Calculated properties

Q: What does r²SCAN+rVV10 give for a C atom (in a molecule with no bond to the surface; bonded to 3 H and N; one of 4 alike) of intact adsorbed W(NtBu)2(NMe2)2 on silanol-terminated SiO2 (α-cristobalite, (101) face) with 4.9 single ≡Si–OH sites per nm² (adsorption density 0.61 nm⁻²)?
A: The C-H bond length (min) is 1.09 Å, the longest C–H bond length is 1.10 Å, the internuclear distance of the carbon-nitrogen bond is 1.46 Å and the perpendicular height above the outermost heavy atom of the adsorbate-free substrate is 1.5 Å.

Q: What does LAK on r²SCAN geometries give for an O atom (neighbours Ga at 1.85 Å (which has 4 O), Ga at 1.93 Å (5 O), Ga at 1.99 Å (4 O); 2.76 Å from the defect) at an O vacancy holding one H (charge 0; as H on metal; the missing O was bonded to 3 Ga; nearest metals Ga at 1.8 Å, Ga at 2.1 Å, Ga at 2.1 Å, In at 3.2 Å and Ga at 3.4 Å) in amorphous indium gallium oxide with an atomic In:Ga ratio of 1:5 (remark: a learned potential made the glass; it may ionize in a larger cell; this form is never the stable one in HSE06)?
A: The atomic s spin population ρ_s in the PAW sphere is 0.008 electrons and the atomic p spin population (PAW sphere) is 0.029 electrons.